DFT results

The reaction [C2H6N]* + MoO2Cl2 → Cl* + [C2H6N]MoO2Cl at a full inhibitor layer of (dimethylamino)trimethylsilane (bound by SiMe3(NMe2) → SiC3H9* + C2H6N*; 0.8 per nm²) on bare amorphous HfO2 surface (1.19 nm² cell) was studied in rev-vdW-DF2//r2SCAN+rVV10 (remark: not checked against measurements; one patch of a glass that a learned potential made), where its E(separated products) − E(separated reactants) equals -0.79 eV.

The reaction Cl* + aniline → NHPh* + HCl on Cl-terminated α-cristobalite SiO2(101) (4.9 Cl/nm²) (1.63 nm² cell) was studied in r2SCAN+rVV10, where its H–Cl separation at the saddle point for the bond that forms equals 1.96 Å, its N–Si separation at the saddle point for the bond that forms equals 1.85 Å, its dTS(Cl–Si) of the bond cleaved in the reaction equals 2.72 Å, its dTS(H–N) of the bond cleaved in the reaction equals 1.05 Å, its lower limit of the transition-state imaginary frequency equals 129 cm⁻¹ and its ZPE correction to ETS (reference: separated reactants) equals 0.05 eV.

Within ωB97M-V//r2SCAN+rVV10, the etch step (*Si)GeH2Cl → *SiCl + GeH2(g) (GeH2 leaving) on (111) surface of silicon with one H atop every top-layer Si atom (1.15 nm² cell) (remark: r2SCAN+rVV10 missed its lab check on desorption) is found to have a ΔEr for forming the separated products of 1.76 eV.

Within DFT (r2SCAN), a pair of boron and nitrogen interstitials in copper [#225] (108-site supercell, 2.87 Å apart, sharing 2 host neighbours, B beside 6 Cu, N beside 6 Cu) (remark: not checked against measurements; the lone B has another site of nearly the same energy) is found to have a binding energy (positive for attraction) of -0.238 eV.

gas-phase CH2FCH2F fragmenting into CH2FCH2 and atomic fluorine (parent molecule: 1,2-difluoroethane) was studied in ωB97M-V//ωB97X-D3(BJ) (remark: not checked against measurements), where its BDE(0 K) equals 4.79 eV.

the Te + Xe system (two neutral atoms in free space) (lowest electronic state found, spin-unrestricted) was studied in scalar-relativistic CCSD(T) (remark: unlike r2SCAN's), where its excess of α over β electrons at an interatomic distance of 0.9 Å equals 2.

Sr+Zr co-substituted GaN in the zinc blende structure (cation site fractions: Sr 16.7%, Zr 16.7%) (stress-free, one quasi-random Ga32Sr8Zr8N48 cell) was studied in DFT (PBEsol) (remark: not checked against measurements), where its cell length a equals 4.736 Å.

A free-standing [100] NW (diameter 1.48 nm) of platinum [#225] (45 atoms per repeat, 300 K, current along the wire) was studied in DFT (PBEsol) (remark: not checked against measurements; the k-mesh may miscount a channel), where its ballistic conductance equals 22.4 G₀, its G_ballistic/A equals 1.00 ×10¹⁵ S/m², its ballistic conductance per unit area relative to bulk equals 0.460 and its ratio of electrical conductivity to that of the bulk for a common constant relaxation time equals 0.187.